Relaxed structures from a DFT study of these cases:
- an O vacancy with added Cl near the interface of Al2O3 on Si(001)
- an O vacancy near the interface of Al2O3 on Si(001)

They can include metastable forms and reference structures, such as a clean host or a free molecule. Learned potentials proposed many of the starting structures, and made any amorphous part.

A periodic cell (Al54ClH4O92Si104, net moment 1 μB), relaxed in r2SCAN:
255
Lattice="10.8885 0 0 0 10.8885 0 0.0498 0.3116 31.9149" pbc="T T T"
O 4.062 7.074 0.093
Si 0.264 5.289 0.515
Si 5.132 5.906 0.539
Si 6.021 10.425 0.494
Si 8.375 2.562 0.555
Si 7.755 8.757 0.624
Si 10.709 0.415 0.695
Si 2.588 3.194 0.668
Si 3.069 8.239 0.697
Si 1.411 6.95 1.8
Si 6.837 6.962 1.828
Si 6.884 1.32 1.851
Si 1.46 1.546 1.933
Si 9.599 4.146 1.862
Si 9.509 9.674 1.887
Si 4.125 4.327 1.981
Si 4.333 9.662 1.99
Si 8.241 5.578 3.146
Si 2.868 0.149 3.215
Si 5.537 2.825 3.153
Si 0.061 8.297 3.17
Si 0.041 2.842 3.312
Si 2.733 5.647 3.31
Si 8.229 0.119 3.353
Si 5.571 8.254 3.362
Si 6.894 4.205 4.529
Si 1.45 9.664 4.535
Si 4.181 1.517 4.595
Si 1.413 4.23 4.643
Si 9.59 6.937 4.558
Si 9.603 1.485 4.672
Si 4.142 6.943 4.667
Si 6.906 9.621 4.708
Si 5.533 5.543 5.938
Si 0.109 0.111 5.952
Si 5.515 0.137 5.988
Si 2.804 2.854 5.963
Si 8.235 2.881 5.962
Si 0.053 5.598 5.97
Si 2.785 8.329 5.965
Si 8.279 8.261 6.009
Si 1.449 1.476 7.33
Si 6.89 1.508 7.325
Si 4.181 4.202 7.31
Si 9.598 4.226 7.339
Si 6.887 6.895 7.335
Si 1.442 6.955 7.322
Si 9.648 9.651 7.325
Si 4.141 9.66 7.35
Si 2.827 5.575 8.646
Si 2.786 0.12 8.716
Si 8.274 0.138 8.652
Si 0.08 2.845 8.68
Si 5.531 2.86 8.682
Si 8.248 5.562 8.716
Si 0.103 8.312 8.692
Si 5.517 8.271 8.68
Si 4.176 1.488 10.019
Si 1.475 4.216 10.003
Si 9.625 6.962 10.028
Si 6.909 9.658 9.992
Si 9.603 1.486 10.062
Si 6.894 4.192 10.076
Si 4.178 6.887 10.065
Si 1.428 9.646 10.103
Si 5.559 0.135 11.337
Si 0.12 5.597 11.331
Si 8.227 2.82 11.443
Si 2.831 2.851 11.354
Si 2.804 8.239 11.403
Si 8.257 8.319 11.365
Si 0.045 0.132 11.451
Si 5.571 5.552 11.455
Si 4.23 9.624 12.641
Si 1.46 1.532 12.716
Si 9.625 4.277 12.66
Si 6.854 1.431 12.823
Si 4.229 4.109 12.773
Si 1.442 6.883 12.793
Si 6.963 6.97 12.771
Si 9.52 9.662 12.822
Si 2.867 10.973 13.914
Si 0.088 2.954 13.978
Si 2.867 5.466 14.061
Si 8.367 5.632 14.089
Si 10.9 8.261 14.09
Si 5.589 8.368 14.062
Si 5.514 2.731 14.246
Si 8.101 10.951 14.27
Si 1.442 9.705 15.232
Si 9.61 1.566 15.278
Si 4.267 6.918 15.279
Si 6.994 4.249 15.385
Si 1.509 4.138 15.459
Si 4.056 1.245 15.556
Si 9.638 6.971 15.63
Si 6.706 9.578 15.794
Si 0.451 0.562 16.374
Si 2.745 8.229 16.413
Si 2.203 2.154 16.608
Si 5.809 5.801 16.632
Si 8.481 3.002 16.698
Si 0.6 5.915 16.68
Si 7.99 8.022 17.046
O 1.702 7.12 17.078
Si 4.851 10.494 17.23
Cl 6.85 1.763 17.45
O 6.927 6.77 17.429
O 3.725 9.133 17.624
H 10.897 0.173 17.742
H 5.036 5.134 17.705
O 9.177 3.533 18.049
O 2.49 1.982 18.199
O 0.373 5.275 18.185
O 8.517 8.684 18.416
O 5.087 11.062 18.845
Al 10.607 3.803 19.04
Al 1.558 0.966 19.284
O 1.516 10.111 19.282
O 5.356 7.699 19.436
Al 3.701 8.39 19.354
O 8.627 0.527 19.642
Al 6.857 0.738 19.589
O 0.161 2.125 19.558
O 2.432 4.815 19.73
Al 1.203 6.059 19.689
O 2.242 7.581 19.796
O 5.479 4.706 19.946
O 7.883 5.509 19.905
Al 6.26 6.261 19.872
Al 8.605 9.496 19.982
O 10.769 7.242 20.183
Al 0.862 8.827 20.318
O 6.43 2.258 20.368
Al 7.269 3.848 20.44
O 10.643 4.841 20.49
O 6.869 10.013 20.455
Al 9.725 1.509 20.613
Al 3.852 4.476 20.589
Al 4.21 11.076 20.555
O 2.708 1.065 20.659
Al 9.263 6.4 20.739
O 4.157 9.355 20.773
O 10.167 9.675 20.787
O 8.866 3.019 21.108
O 8.22 7.957 21.102
Al 5.851 8.64 21.057
O 5.98 6.807 21.634
O 4.032 3.064 21.676
O 5.167 0.678 21.963
O 10.58 0.945 22.043
Al 2.557 2.109 22.043
O 3.444 5.564 22.05
O 1.374 9.243 22.12
Al 5.703 2.439 22.181
O 1.362 3.418 22.205
O 6.817 4.041 22.188
Al 10.538 4.383 22.23
O 9.028 5.558 22.357
Al 10.621 10.029 22.498
Al 4.687 6.52 22.767
O 6.127 9.118 22.802
O 7.295 1.637 22.947
Al 8.239 8.375 22.854
Al 6.631 10.879 22.925
Al 8.288 3.07 22.981
Al 2.181 4.779 22.978
O 0.706 5.71 23.038
Al 7.286 5.514 23.232
O 10.005 8.323 23.227
O 8.309 10.162 23.229
O 2.02 1.137 23.396
O 3.94 7.935 23.381
Al 2.414 8.792 23.426
O 10.024 3.106 23.464
Al 0.248 1.686 23.669
O 5.232 2.725 24.002
O 5.512 5.566 23.971
Al 10.898 7.029 24.012
O 7.631 7.138 23.97
Al 4.953 9.202 24.31
O 10.654 10.841 24.255
O 2.935 4.104 24.4
O 7.939 4.263 24.403
O 1.453 7.896 24.627
O 3.204 9.915 24.591
O 5.752 10.835 24.563
Al 4.699 4.224 24.702
Al 9.043 10.453 24.835
Al 2.155 0.495 25.115
Al 5.058 1.421 25.135
O 0.959 2.039 25.441
O 10.236 6.141 25.382
O 3.425 1.618 25.746
Al 8.859 5.041 25.652
Al 7.357 7.674 25.666
O 5.673 8.289 25.68
O 8.515 9.029 25.721
Al 2.257 3.19 25.892
O 8.517 0.603 26.18
Al 1.939 8.415 26.278
O 1.439 10.209 26.426
O 4.446 4.363 26.48
O 1.824 4.952 26.508
O 7.696 6.094 26.462
O 5.859 2.042 26.587
O 3.428 7.452 26.801
O 9.869 4.22 26.859
Al 0.262 5.726 26.955
Al 3.347 5.709 27.097
Al 7.336 1.378 27.189
O 0.748 7.506 27.224
Al 8.2 9.75 27.384
Al 5.163 8.114 27.453
Al 4.687 2.875 27.688
O 7.228 8.284 27.71
Al 0.395 10.86 27.738
O 2.697 2.934 27.783
Al 9.666 2.964 28.033
O 9.919 9.718 27.957
O 7.952 2.647 28.194
Al 7.592 6.581 28.197
O 7.028 10.89 28.221
O 5.629 6.54 28.28
O 10.588 1.496 28.368
O 4.657 9.437 28.398
Al 10.598 8.131 28.523
O 9.413 6.87 28.552
O 0.519 5.214 28.711
O 4.402 1.356 28.773
O 3.293 5.289 28.883
O 1.786 10.925 28.921
Al 2.674 1.537 28.959
O 5.576 3.779 28.958
Al 1.895 4.192 29.015
Al 5.433 10.764 29.136
O 7.944 5.208 29.307
Al 4.986 5.399 29.44
Al 7.253 3.627 29.55
Al 9.797 5.393 29.644
O 9.909 3.505 29.712
O 1.626 2.651 29.946
O 0.549 8.575 29.905
Al 10.824 2.041 30.216
Al 1.409 9.927 30.378
O 5.71 10.937 30.843
O 0.398 0.397 31.042
O 5.551 5.53 31.042
O 7.538 3.136 31.16
O 10.3 6.019 31.173
H 8.226 8.7 31.151
H 3.47 2.903 31.5
O 2.659 9.59 31.465
O 9.787 1.953 31.884
O 1.54 4.57 31.891

A periodic cell (Al54ClH4O92Si104, net moment 1 μB), relaxed in r2SCAN:
255
Lattice="10.8885 0 0 0 10.8885 0 0.0498 0.3116 31.9149" pbc="T T T"
O 1.388 4.172 0.079
O 3.972 7.04 0.123
Si 8.337 2.554 0.541
Si 5.063 5.886 0.547
Si 5.968 10.394 0.5
Si 0.201 5.257 0.551
Si 7.682 8.71 0.643
Si 10.658 0.424 0.667
Si 2.511 3.126 0.726
Si 2.998 8.21 0.743
Si 6.827 1.301 1.836
Si 1.339 6.913 1.833
Si 9.511 4.128 1.885
Si 6.749 6.931 1.859
Si 9.451 9.654 1.859
Si 1.373 1.497 1.986
Si 4.06 4.29 1.987
Si 4.274 9.633 2.014
Si 2.777 0.086 3.243
Si 5.454 2.775 3.158
Si 8.136 5.532 3.173
Si 10.853 8.259 3.176
Si 8.152 0.076 3.34
Si 10.827 2.801 3.333
Si 2.653 5.594 3.325
Si 5.483 8.212 3.39
Si 4.085 1.468 4.604
Si 6.788 4.152 4.551
Si 9.486 6.896 4.569
Si 1.346 9.607 4.558
Si 9.499 1.436 4.687
Si 1.317 4.181 4.653
Si 4.045 6.894 4.685
Si 6.822 9.581 4.712
Si 5.406 0.074 5.991
Si 2.691 2.793 5.976
Si 8.116 2.816 5.981
Si 5.417 5.483 5.96
Si 10.828 5.536 5.976
Si 8.165 8.207 6.026
Si 2.668 8.26 5.982
Si 10.882 10.939 5.972
Si 1.331 1.415 7.348
Si 6.763 1.44 7.338
Si 4.054 4.141 7.329
Si 1.317 6.886 7.335
Si 9.524 9.59 7.348
Si 9.48 4.162 7.351
Si 6.765 6.837 7.354
Si 4.025 9.594 7.354
Si 5.391 2.78 8.693
Si 10.828 2.768 8.704
Si 2.682 5.499 8.671
Si 8.117 5.489 8.732
Si 5.379 8.2 8.704
Si 10.855 8.229 8.706
Si 2.659 10.929 8.726
Si 8.129 10.952 8.677
Si 4.036 1.41 10.038
Si 1.318 4.146 10.032
Si 6.757 9.589 10.024
Si 9.449 1.407 10.091
Si 6.756 4.101 10.076
Si 4.029 6.811 10.085
Si 9.483 6.887 10.053
Si 1.284 9.567 10.105
Si 2.66 2.751 11.371
Si 5.417 5.442 11.45
Si 10.832 5.504 11.382
Si 2.638 8.162 11.426
Si 8.105 8.242 11.398
Si 5.415 10.96 11.387
Si 8.066 2.737 11.483
Si 10.764 10.904 11.467
Si 1.261 1.428 12.722
Si 9.443 4.185 12.732
Si 4.051 9.562 12.658
Si 4.08 3.991 12.766
Si 1.261 6.812 12.822
Si 6.809 6.848 12.757
Si 6.72 1.348 12.901
Si 9.355 9.574 12.885
Si 2.707 5.354 14.021
Si 5.424 8.241 14.014
Si 2.642 10.881 13.953
Si 10.754 2.806 14.051
Si 8.158 5.53 14.185
Si 10.685 8.143 14.189
Si 5.326 2.636 14.308
Si 7.984 10.886 14.386
Si 4.071 6.819 15.214
Si 1.218 9.618 15.294
Si 1.331 4.049 15.394
Si 6.767 4.158 15.498
Si 3.879 1.11 15.584
Si 9.403 1.571 15.554
Si 6.527 9.407 15.744
Si 9.45 6.814 15.781
Si 2.542 8.072 16.399
Si 0.324 0.497 16.539
Si 2.074 2.147 16.605
Si 5.557 5.758 16.676
Si 0.461 5.718 16.781
Si 8.473 3.359 16.901
O 1.525 6.98 17.108
Si 4.672 10.257 17.134
Si 7.797 7.98 17.159
Cl 6.59 1.146 17.31
O 3.558 8.899 17.461
O 6.665 6.723 17.574
H 4.686 5.125 17.684
H 10.902 10.98 17.937
O 2.314 2.35 18.241
O 0.502 5.013 18.26
O 8.105 3.208 18.528
O 8.312 8.753 18.487
O 4.572 10.615 18.733
Al 7.466 1.617 19.208
Al 1.258 3.644 19.302
Al 1.935 0.909 19.411
Al 3.589 8.849 19.436
O 1.868 10.039 19.365
O 2.684 4.741 19.513
O 5.31 7.949 19.466
Al 6.274 6.492 19.638
O 8.854 0.703 19.685
Al 1.297 6.12 19.716
O 0.548 2.04 19.771
O 5.626 4.872 19.786
O 7.96 5.824 19.796
O 2.301 7.615 19.85
Al 8.524 9.775 20.005
O 10.762 7.24 20.088
Al 7.434 4.076 20.232
O 6.504 2.419 20.364
Al 0.901 8.824 20.353
Al 4.833 0.201 20.519
O 3.244 1.164 20.528
Al 4.075 4.564 20.543
O 6.718 10.337 20.481
O 0.526 4.714 20.632
Al 9.971 1.694 20.682
Al 9.137 6.824 20.678
O 10.23 9.737 20.725
O 4.237 9.485 21.026
O 9.065 3.213 21.058
O 8.138 8.287 21.123
Al 5.919 8.732 21.086
O 6.062 6.88 21.578
O 4.311 3.249 21.681
O 3.464 5.64 21.921
O 10.66 0.996 22.126
Al 3.177 1.909 22.124
O 7.006 4.195 22.06
Al 10.517 4.663 22.115
O 1.413 9.221 22.095
O 5.199 0.907 22.158
Al 5.939 2.618 22.171
O 9.128 5.814 22.166
O 1.798 3.123 22.372
Al 10.705 10.072 22.528
Al 4.727 6.586 22.669
O 7.466 1.779 22.905
Al 8.474 3.199 22.894
Al 2.288 4.728 22.909
Al 8.233 8.559 22.93
O 6.306 9.221 22.853
O 0.823 5.71 23.05
Al 6.751 11.028 22.97
Al 7.341 5.651 23.123
O 10.033 8.344 23.15
O 2.283 0.908 23.285
O 10.233 3.322 23.293
O 8.463 10.328 23.281
Al 0.662 2.007 23.368
O 4.058 8.005 23.357
Al 2.52 8.859 23.388
O 5.591 5.645 23.868
O 5.397 2.842 24.029
Al 0.106 7.091 23.96
O 7.718 7.211 23.959
O 8.101 4.41 24.269
Al 5.056 9.254 24.331
O 0.039 10.703 24.293
O 3.078 4.282 24.416
O 1.54 7.938 24.572
O 5.841 10.906 24.592
Al 4.834 4.339 24.698
O 3.267 9.829 24.747
Al 9.284 10.519 24.868
Al 2.133 0.482 25.04
Al 5.119 1.497 25.107
O 1.094 2.163 25.188
O 10.331 6.222 25.355
O 3.47 1.649 25.643
Al 8.957 5.121 25.597
Al 7.466 7.731 25.663
O 5.783 8.335 25.68
O 8.626 9.089 25.702
Al 2.388 3.226 25.797
O 8.653 0.651 26.201
Al 2.086 8.523 26.19
O 7.776 6.132 26.437
O 4.577 4.435 26.476
O 1.52 10.298 26.475
O 5.922 2.069 26.584
O 1.906 4.947 26.575
O 9.942 4.269 26.808
O 3.537 7.493 26.764
Al 0.345 5.81 26.924
Al 3.448 5.763 27.055
Al 7.412 1.409 27.16
O 0.88 7.581 27.18
Al 5.245 8.153 27.432
Al 8.294 9.801 27.366
O 2.814 2.929 27.706
Al 4.782 2.926 27.678
O 7.333 8.329 27.69
Al 0.475 10.895 27.77
Al 9.73 3.015 27.983
O 9.999 9.762 27.967
O 8.019 2.694 28.156
Al 7.676 6.625 28.173
O 7.108 10.933 28.213
O 10.681 1.562 28.325
O 5.726 6.596 28.288
O 4.733 9.471 28.381
O 9.509 6.907 28.505
Al 10.703 8.168 28.475
O 0.571 5.271 28.689
O 4.491 1.403 28.78
Al 1.965 4.233 28.811
O 3.374 5.323 28.832
Al 2.762 1.582 28.936
O 5.66 3.828 28.947
O 1.857 10.979 28.969
Al 5.504 10.799 29.115
O 8.014 5.263 29.299
Al 5.052 5.441 29.417
Al 7.339 3.67 29.517
Al 9.867 5.437 29.615
O 9.946 3.542 29.681
O 1.694 2.742 29.855
O 0.6 8.61 29.895
Al 10.906 2.112 30.171
Al 1.434 9.97 30.392
O 5.702 10.912 30.846
O 0.412 0.461 31.027
O 7.532 3.158 31.137
O 5.531 5.553 31.051
O 10.298 6.021 31.185
H 8.132 8.629 31.172
H 3.367 2.783 31.574
O 2.603 9.607 31.556
O 9.759 1.974 31.881

A periodic cell (Al54ClH4O92Si104, charge +1), relaxed in r2SCAN:
255
Lattice="10.8885 0 0 0 10.8885 0 0.0498 0.3116 31.9149" pbc="T T T"
O 1.463 4.243 0.005
O 4.031 7.074 0.1
Si 8.362 2.564 0.543
Si 0.243 5.287 0.514
Si 5.106 5.905 0.529
Si 5.999 10.423 0.486
Si 7.73 8.753 0.625
Si 10.69 0.421 0.68
Si 2.565 3.182 0.682
Si 3.042 8.24 0.702
Si 6.86 1.324 1.839
Si 1.382 6.95 1.8
Si 6.804 6.962 1.828
Si 1.429 1.541 1.942
Si 9.568 4.151 1.859
Si 9.485 9.679 1.878
Si 4.101 4.328 1.98
Si 4.308 9.666 1.988
Si 5.509 2.823 3.149
Si 8.205 5.576 3.146
Si 2.836 0.144 3.218
Si 0.028 8.298 3.166
Si 8.199 0.12 3.344
Si 0.005 2.843 3.31
Si 2.703 5.647 3.306
Si 5.539 8.254 3.36
Si 6.856 4.205 4.53
Si 1.412 9.663 4.537
Si 4.146 1.518 4.592
Si 1.378 4.232 4.636
Si 9.552 6.94 4.554
Si 9.564 1.488 4.671
Si 4.105 6.946 4.664
Si 6.873 9.624 4.701
Si 5.491 5.545 5.937
Si 0.067 0.111 5.953
Si 5.477 0.135 5.982
Si 2.763 2.857 5.96
Si 8.192 2.879 5.966
Si 0.014 5.595 5.965
Si 2.744 8.327 5.966
Si 8.238 8.263 6.007
Si 1.405 1.48 7.329
Si 6.843 1.505 7.327
Si 4.133 4.208 7.31
Si 9.556 4.228 7.338
Si 6.842 6.899 7.334
Si 1.396 6.953 7.321
Si 4.102 9.661 7.348
Si 9.601 9.652 7.326
Si 2.745 0.123 8.713
Si 8.22 0.132 8.663
Si 0.027 2.842 8.686
Si 5.479 2.861 8.68
Si 2.776 5.578 8.656
Si 8.202 5.566 8.717
Si 0.053 8.309 8.691
Si 5.473 8.273 8.688
Si 4.125 1.495 10.026
Si 1.413 4.221 10.01
Si 9.57 6.971 10.037
Si 6.854 9.658 10.015
Si 9.544 1.483 10.073
Si 6.845 4.189 10.066
Si 4.128 6.893 10.073
Si 1.377 9.651 10.092
Si 0.049 5.595 11.349
Si 5.513 0.154 11.362
Si 2.764 2.849 11.368
Si 2.751 8.261 11.41
Si 8.207 8.323 11.404
Si 10.875 0.115 11.458
Si 8.161 2.818 11.456
Si 5.525 5.542 11.453
Si 1.38 1.523 12.727
Si 9.546 4.272 12.683
Si 4.163 9.66 12.658
Si 4.183 4.099 12.767
Si 1.38 6.901 12.781
Si 6.911 6.946 12.788
Si 6.811 1.434 12.871
Si 9.473 9.675 12.87
Si 10.878 2.939 14.017
Si 2.831 5.49 14.023
Si 5.54 8.378 14.047
Si 2.781 10.991 13.973
Si 10.837 8.243 14.14
Si 8.289 5.591 14.166
Si 5.427 2.719 14.288
Si 8.087 10.997 14.358
Si 4.19 6.954 15.248
Si 1.359 9.708 15.287
Si 1.46 4.165 15.379
Si 9.537 1.678 15.482
Si 6.859 4.232 15.465
Si 3.981 1.236 15.642
Si 9.595 6.928 15.687
Si 6.663 9.551 15.784
Si 0.419 0.585 16.459
Si 2.681 8.218 16.457
Si 2.129 2.246 16.614
Si 5.694 5.85 16.645
Si 0.581 5.855 16.721
Si 8.225 3.042 16.984
O 1.652 7.096 17.103
Si 7.953 8.021 17.069
Cl 6.85 1.385 17.337
Si 4.791 10.427 17.253
O 6.862 6.788 17.391
O 3.693 9.05 17.643
H 4.868 5.236 17.702
H 0.066 0.229 17.864
O 0.487 5.112 18.173
O 2.168 2.367 18.278
O 8.513 8.707 18.413
O 8.442 3.468 18.498
O 4.956 11.034 18.822
Al 1.595 0.878 19.314
Al 0.978 3.648 19.27
O 1.647 10.029 19.269
Al 3.707 8.369 19.418
O 5.383 7.713 19.451
Al 6.943 0.793 19.583
O 8.707 0.575 19.688
O 0.283 2.04 19.68
O 2.417 4.667 19.677
Al 1.139 6.066 19.736
O 5.356 4.78 19.797
O 2.257 7.499 19.849
O 7.9 5.637 19.894
Al 6.232 6.231 19.9
Al 8.64 9.566 19.968
O 10.721 7.251 20.124
Al 7.673 3.801 20.178
O 6.564 2.334 20.285
Al 0.885 8.806 20.338
O 6.869 10.056 20.34
O 0.091 4.748 20.492
O 2.793 1.073 20.614
Al 3.877 4.468 20.586
Al 4.28 11.038 20.551
Al 9.802 1.558 20.667
Al 9.181 6.565 20.741
O 4.196 9.329 20.827
O 10.225 9.685 20.757
Al 5.946 8.644 21.033
O 8.18 8.082 21.117
O 9.071 3.097 21.199
O 4.111 3.063 21.636
O 6.02 6.794 21.648
O 5.265 0.727 21.893
O 6.932 4.082 22.038
O 3.417 5.569 21.991
O 10.611 0.928 22.084
Al 2.682 2.064 22.072
Al 5.835 2.522 22.065
O 1.401 9.221 22.108
O 1.459 3.34 22.215
Al 10.542 4.373 22.164
O 9.103 5.631 22.279
Al 10.645 10.025 22.512
Al 4.68 6.51 22.73
O 6.214 9.152 22.774
O 7.369 1.679 22.884
Al 8.22 8.442 22.895
Al 6.68 10.937 22.923
Al 8.35 3.114 22.976
Al 2.193 4.751 22.978
O 0.731 5.682 23.037
Al 7.292 5.542 23.126
O 10.012 8.329 23.194
O 8.366 10.222 23.233
O 3.985 7.948 23.345
O 2.094 1.077 23.383
Al 2.448 8.788 23.422
O 10.091 3.138 23.499
Al 0.315 1.702 23.667
O 5.524 5.554 23.908
O 7.649 7.14 23.946
O 5.306 2.743 23.95
Al 10.912 7.021 23.977
O 7.961 4.315 24.33
Al 4.994 9.21 24.29
O 10.723 10.826 24.274
O 2.987 4.103 24.384
O 5.78 10.855 24.524
O 1.471 7.893 24.603
O 3.246 9.89 24.601
Al 4.751 4.22 24.679
Al 9.104 10.474 24.845
Al 2.205 0.482 25.116
Al 5.108 1.452 25.095
O 1.022 2.034 25.416
O 10.252 6.156 25.362
Al 8.878 5.05 25.609
Al 7.384 7.668 25.65
O 3.479 1.625 25.717
O 5.703 8.296 25.655
O 8.533 9.037 25.69
Al 2.308 3.19 25.874
O 8.551 0.611 26.18
Al 1.968 8.412 26.258
O 7.712 6.086 26.44
O 1.485 10.208 26.43
O 4.478 4.361 26.457
O 1.849 4.944 26.493
O 5.899 2.051 26.563
O 9.879 4.219 26.823
O 3.459 7.448 26.77
Al 0.28 5.725 26.926
Al 3.377 5.708 27.07
Al 7.362 1.376 27.186
O 0.778 7.501 27.206
Al 5.185 8.113 27.428
Al 8.222 9.748 27.365
Al 4.719 2.871 27.666
O 7.253 8.279 27.68
Al 0.423 10.862 27.727
O 2.728 2.926 27.759
O 9.945 9.718 27.928
Al 9.686 2.971 28.009
O 7.973 2.645 28.188
Al 7.611 6.576 28.174
O 7.049 10.884 28.209
O 10.615 1.504 28.346
O 5.651 6.54 28.26
O 4.677 9.43 28.38
O 9.432 6.87 28.529
Al 10.621 8.129 28.498
O 0.529 5.207 28.684
O 4.429 1.354 28.752
Al 2.702 1.541 28.948
O 5.595 3.78 28.942
O 3.311 5.29 28.854
O 1.804 10.934 28.924
Al 1.914 4.191 28.959
Al 5.45 10.757 29.118
O 7.958 5.212 29.295
Al 5.001 5.401 29.419
Al 7.272 3.629 29.533
Al 9.812 5.395 29.623
O 9.919 3.507 29.695
O 1.648 2.666 29.922
O 0.553 8.582 29.89
Al 10.844 2.053 30.192
Al 1.407 9.935 30.371
O 5.7 10.927 30.834
O 0.394 0.41 31.032
O 5.532 5.538 31.033
O 7.529 3.144 31.15
O 10.3 6.016 31.161
H 8.201 8.689 31.155
H 3.445 2.876 31.524
O 2.637 9.6 31.482
O 9.777 1.963 31.879
